{"compound": "alpha-gallium oxide", "space_group": "R3̄c", "system": "carbon atom occupying an oxygen lattice site (CO), charge state +4, C relaxed off-center, resembling an interstitial–vacancy pair", "method": "DFT-PBEsol", "on-site force constant of C along the softest direction [eV/Å²]": 7.0, "on-site force constant of C along the intermediate principal axis [eV/Å²]": 35.8, "largest eigenvalue of the on-site force-constant matrix of C [eV/Å²]": 44.7}
{"compound": "Ru/Cu(111) (single Ru adatom, 0.25 ML O)", "method": "DFT-PBEsol", "remark": "the same calculation in r2SCAN+rVV10 missed its lab check on metal adatoms; the adatom is metastable, as it's lower once it enters or rearranges the surface; the added element's arrangement is assumed", "adsorption energy relative to the free atom (negative = bound) [eV]": -6.038}
{"compound": "delta-AuSn", "space_group": "P6₃/mmc", "method": "RPBE", "remark": "not checked against measurements", "EPC constant λ": 0.569, "transport electron-phonon coupling constant λ_tr along a": 0.544, "c-axis transport electron–phonon coupling constant": 0.639, "ω_log [meV]": 6.22}
{"compound": "gas-phase reaction [Zn(SiMe3)2]2 → 2 Zn(SiMe3)2", "method": "r²SCAN-D4//PBE0-D3(BJ)", "remark": "not checked against measurements; the dimer is a loose pair", "dissociation enthalpy (T = 298 K) [kJ mol⁻¹]": 79.3}
{"compound": "gas-phase reaction MoCl5 + cyclo[NHSiH2NHSiH2] → Mo(NHSiH2NHSiH2Cl)Cl4", "system": "second reactant: a molecular model of a silazane ring of two Si; surface modeled: silicon nitride", "method": "ωB97X-D3(BJ)", "net atomic charge of Mo in the product from Hirshfeld population analysis [e]": 0.70, "Hirshfeld charge of the reaction-site Si atom in the product [e]": 0.39}
{"compound": "theta-alumina", "system": "hydrogen–hydrogen defect pair (Hᵢ–Hᵢ), charge 0, Cs symmetry, local vibrational mode: the highest of 5, mainly a stretch of H-H", "method": "DFT-r2SCAN", "fraction of the mode's kinetic energy on one of the two H atoms of the defect": 0.50, "proportion of the vibrational mode's kinetic energy carried by the other atom of the defect's H pair": 0.50}
{"compound": "the reaction Al(C2H5)2Cl* → Al(C2H5)2* + Cl* on Al-terminated θ-CuAl2(001)", "method": "rev-vdW-DF2", "remark": "this method missed its lab check; the top lies below the separated reactants or products", "forward barrier E_a,fwd, referenced to the adsorbed reactant [eV]": 0.29, "transition-state energy referenced to the vapor-phase reactant [eV]": -1.21}
{"compound": "rhodium (Rh)", "space_group": "Fm3̄m", "system": "cleavage fracture on a (111) plane decorated with Be_Rh substitutional defects, 4.0 Be atoms/nm² (1 per 4 primitive surface cells), charge-neutral supercell, cleaved between atomic layers 2.19 Å apart", "method": "RPBE on rescaled r²SCAN geometries", "remark": "not checked against measurements; may be of another magnetic state", "ideal work of separation to form two relaxed surfaces [J m⁻²]": 3.64}
{"compound": "gas-phase dissociative electron attachment e⁻ + InH2(hmds) → InH(hmds)⁻ + H", "system": "hmds: bis(trimethylsilyl)amido", "method": "ωB97M-V//ωB97X-D3(BJ)", "remark": "not checked against measurements", "thermodynamic threshold (T = 0 K) [eV]": 0.98}
{"compound": "iridium (Ir)", "space_group": "Fm3̄m", "system": "Ir vacancy at the 60° 1/2⟨110⟩ dislocation, b = 1/2⟨110⟩, line direction ⟨110⟩, slip plane (111), defect spacing of 8.1 Å along the line", "method": "RPBE on PBEsol geometries", "remark": "the same calculation in r2SCAN missed its lab check in other metals", "segregation energy to the dislocation, sign chosen so that positive means attraction [eV]": 0.89}
{"compound": "Ru(0001) with 4.0 Cl per nm² on its terrace", "system": "etch step *RuO + *Cl → RuOCl(g) (the Ru is an adatom, and takes Cl from the terrace), 1.01 nm² cell", "method": "RPBE//r²SCAN+rVV10", "remark": "not checked against measurements; a structure isn't fully relaxed; the open-shell product is less sure; the product is barely a minimum", "E_des of the gaseous product [eV]": 3.39}
{"compound": "gas-phase oxidative addition Ir(EtCp)(CO) + H2 → IrH2(EtCp)(CO)", "method": "PBE0-D3(BJ)//ωB97X-D3(BJ)", "remark": "the same calculation in ωB97M-V missed its lab check on activation energies; strong spin-orbit coupling is left out", "ΔH‡ (298 K, triplet path, vs. separated reactants) [kJ mol⁻¹]": 41.6}